DFT results

## Ti2NbCl6 (space group P-31m)
r2SCAN+U+rVV10 results
ρ: 3.28 g/cc

## V2SCl2 (space group R3m)
DFT-r2SCAN results
ρ: 3.45 g/cc
formation energy with respect to competing phases: 3 meV per atom
E<sub>coh</sub>: 4.53 eV atom⁻¹